First-principles data

PBE+D3(BJ) gives the point defect Cr_Mo in ordered W0.5Mo0.5SSe (No. 187) (1 in 4) (remark: doubtful) a ΔE_sub of 0.9 eV.
r2SCAN predicts that intermetallic CaScPt4 (No. 216) has an average DOS within approximately ±0.4 eV of the Fermi level of 0.632 states/eV per atom.
revPBE predicts that ordered Zn0.5Hg0.5In2S4 (No. 216) has an orientationally averaged effective hole mass (harmonic average) of 1.094 m_e and an enthalpy of mixing ΔH_mix from the Fd-3m end members ZnIn2S4 and HgIn2S4 of 7.775 meV/atom.
rev-vdW-DF2 gives a 2D slab of Ge2PBr (No. 31) (2 layers) an ionization energy of 5.7 eV.
PBEsol gives the neutral point defect v_Co in chromium cobalt nickel antimonide Cr2CoNiSb2 (No. 160) (24-atom cell) an average DOS within approximately ±0.4 eV of the Fermi level of 0.813 states/eV per atom, a spin polarization near E_F of 82.77 %, a total magnetic moment per cell of 21.02 μ_B and a largest on-site spin moment of 3.024 μ_B.
PET-OMAD-S+D3(BJ) (machine-learned potential) gives ordered Cd0.25Mg0.5Zn0.25Se0.5Te0.5 (No. 35) a formation energy per atom of -0.7 eV/atom.
PET-OMat-S (machine-learned potential) gives the neutral point defect C_i in iridium platinum silicide IrPtSi2 (No. 11) (32-atom cell, from the pure elements) a formation energy of 3.5 eV.
LDA gives a (001)-oriented surface of Na3AsS4 (No. 217) (14.0 Å film) an ionization energy of 5.9 eV.
vdW-DF gives a (001)-oriented surface of lime (CaO) (14.2 Å film) (remark: doubtful: it includes the strain energy of another functional's geometry) a surface energy of 0.8 J/m2. Measurements on CaO (Fm-3m) find a mean surface energy of 1.31 J/m² (heat of solution).
LDA predicts that a (11-20)-oriented surface of L11 CoPt (No. 166) (8.0 Å film) has a magnetic moment per atom of 1.1 μB/atom.
PBE gives intermetallic LuYNi2In (No. 38) (remark: doubtful: it includes the strain energy of another functional's geometry) a formation energy per atom of -0.5 eV/atom.
PBEsol predicts that a (11-20)-oriented surface of ordered ZnS0.75Te0.25 (No. 156) (7.8 Å film) has an EA of 3.5 eV.
r2SCAN predicts that a neutral Ca vacancy in anhydrite (CaSO4) (Cmcm) (48-atom cell) has a calculated largest gap near E_F of 6.883 eV and a calculated E_gap (HOMO-LUMO) of 0.000 eV.
PBE+D3(BJ) predicts that a 2D slab of niobium tungsten sulfide NbWS4 (No. 8) (2 layers) has a cleaving energy of 0.6 J/m2.
PBE gives a (001)-oriented surface of rock salt HfC (No. 225) (16.3 Å film) a work function of 4.1 eV. When HfC (Fm-3m) is measured, the work function is 3.4 eV.
BLYP gives the neutral point defect v_Al (10-fold site) in intermetallic RuCuAl4 (No. 166) (24-atom cell, from the pure elements) (remark: doubtful: it includes the strain energy of another functional's geometry) a formation energy of 1.9 eV.